First-principles data

[optB88-vdW//rev-vdW-DF2] the reaction ScCp2Cl(g) + 5/14 Si3H8(g) → ScSi(s) + 2 CpH(g) + 1/14 SiCl2(g) + 6/7 HCl(g) (remark: this method missed its lab check, putting depositions too far uphill): electronic reaction energy = 2.56 eV, reaction free energy with each gas at 1 bar (200 °C) = 1.62 eV, reaction free energy with each gas at 1 bar (300 °C) = 1.41 eV, reaction free energy with each gas at 1 bar (400 °C) = 1.22 eV
[r2SCAN on HSE06 geometries] monoclinic hafnium oxide, Nb-H pair (Nb_Hf–Hᵢ), q = -1, S = 1/2, approximately C1 symmetry: net spin on all the H atoms = -0.01 electrons, net spin on all the Hf atoms = 0.05 electrons, net spin on all the Nb atoms = 0.77 electrons, net spin on all the O atoms = 0.19 electrons
[r2SCAN] wurtzite aluminum nitride [No. 186], B-Mg pair (B_Al–Mg_Al), in the q = -1 charge state (remark: such values missed their lab check): initial-state N 1s binding-energy shift from the perfect crystal (one atom 1.0 Å from the defect's centre) = -0.72 eV, initial-state N 1s binding-energy shift from the perfect crystal (one atom 2.3 Å from the defect's centre, the lower in value of 2 sorts there) = -0.19 eV, initial-state N 1s binding-energy shift from the perfect crystal (one atom 2.3 Å from the defect's centre, the higher in value of 2 sorts there) = -0.12 eV, initial-state N 1s binding-energy shift from the perfect crystal (one atom 2.6 Å from the defect's centre, the lower in value of 2 sorts there) = -1.25 eV, initial-state N 1s binding-energy shift from the perfect crystal (one atom 2.6 Å from the defect's centre, the higher in value of 2 sorts there) = -1.10 eV, initial-state N 1s binding-energy shift from the perfect crystal (one atom 3.1 Å from the defect's centre) = -0.14 eV
[LAK on r2SCAN geometries] amorphous ternary oxide containing gallium and zinc in a mole ratio of 2 to 1, O atom (bonded to 2 Ga and 1 Zn; 2.50 Å from the defect) at interstitial H (charge -1; as H on metal; nearest metals Zn at 1.6 Å, Ga at 1.8 Å, Ga at 2.9 Å, Zn at 3.1 Å and Zn at 3.2 Å) (remark: such values missed their lab check; a learned potential made the glass; usually not the lowest form at this charge): quadrupole coupling C_Q of ¹⁷O = 5.38 MHz
[HSE06 on r2SCAN geometries] amorphous ternary oxide containing indium and gallium in a mole ratio of 2 to 1, O atom (bonded to 2 In and 2 Ga at 1.97 to 2.38 Å), defect-free quenched configuration #8 (remark: such values missed their lab check; a learned potential made the glass): quadrupole coupling C_Q of ¹⁷O = 3.29 MHz
[transition-state theory with Eckart tunneling on PW6B95-D3(BJ)//ωB97X-D3(BJ)] gas-phase reaction between MoO₂F₂ and SiCl₃ yielding MoO₂F and SiCl₃F by abstraction (remark: not checked against measurements; overstated, as the saddle lies below the reactants): log10 of the rate constant in cm³ molecule⁻¹ s⁻¹ (100 °C, high-pressure limit) = -15.5, log10 of the rate constant in cm³ molecule⁻¹ s⁻¹ (200 °C, high-pressure limit) = -15.4, log10 of the rate constant in cm³ molecule⁻¹ s⁻¹ (300 °C, high-pressure limit) = -15.4, log10 of the rate constant in cm³ molecule⁻¹ s⁻¹ (400 °C, high-pressure limit) = -15.3
[DD-PBE0 on HSE06 geometries] ordered Hf₀.₅Zr₀.₅O₂ [No. 7], F-La pair (F_O–La_Hf), polar orthorhombic phase, Hf and Zr in alternate (001) planes, charge -1, spin 1/2, on the O site with 1 Hf and 2 Zr at a mean 2.11 Å, about C1 symmetry, nucleus: Hf with 7 O at 2.05 to 2.23 Å, 3.38 Å from the atom with the most spin: net spin on the atom (in its Voronoi cell) = 0.017 electrons
[RPBE] Zn at the Ru/Ti coincidence interface (Ru(0001) ∥ Ti(0001)), one solute atom per 1.01 nm², with Ti strained 2.2% and 2.2% to fit a 16:13 surface-cell match at 13.9° rotation (remark: the same calculation in r2SCAN missed its lab check; an idealized interface, with no sites tried inside the Ti; the conductor would break within itself first): Rice-Wang change in the work of separation per solute atom (negative if embrittling) (solute on the Ti fracture surface) = -0.45 eV